Simulation summary

1. Se$_{4}$TeTi in C2/m: rVV10 Voigt–Reuss–Hill shear modulus 21.14 GPa, Young's modulus E in the Hill approximation 52.75 GPa, Poisson's ratio (Voigt–Reuss–Hill average) 0.248
2. CdCu$_{4}$MgO$_{6}$ in Pmm2: HSE06 Voigt–Reuss–Hill shear modulus 47.80 GPa, Young's modulus E in the Hill approximation 122.6 GPa, max. Γ phonon freq. (computed cell) 574.5 cm-1, excess enthalpy over a mechanical mixture of Pmmn MgCu$_{2}$O$_{3}$ and Pmmn CdCu$_{2}$O$_{3}$ 8.708 meV atom⁻¹, Poisson's ratio (Voigt–Reuss–Hill average) 0.282, longitudinal acoustic velocity (polycrystalline average) 5.050 km s⁻¹
3. Ir$_{4}$La$_{2}$Nb$_{3}$Ta in C222: MACE-MPA-0 (machine-learned potential) Voigt–Reuss–Hill shear modulus 45.08 GPa, Young's modulus E in the Hill approximation 121.7 GPa, max. Γ phonon freq. (computed cell) 225.1 cm-1, excess enthalpy over a mechanical mixture of I4/mmm LaTa$_{2}$Ir$_{2}$ and I4/mmm LaNb$_{2}$Ir$_{2}$ 0.319 meV atom⁻¹, Poisson's ratio (Voigt–Reuss–Hill average) 0.349, longitudinal acoustic velocity (polycrystalline average) 4.082 km s⁻¹
4. CoHf$_{2}$IrLa in Cmcm: MACE-MPA-0 (machine-learned potential) Voigt–Reuss–Hill shear modulus 26.54 GPa, Young's modulus E in the Hill approximation 72.76 GPa, Poisson's ratio (Voigt–Reuss–Hill average) 0.370, longitudinal acoustic velocity (polycrystalline average) 3.361 km s⁻¹, polycrystalline transverse sound velocity 1.524 km s⁻¹, Debye temperature from elastic wave velocities 183.4 K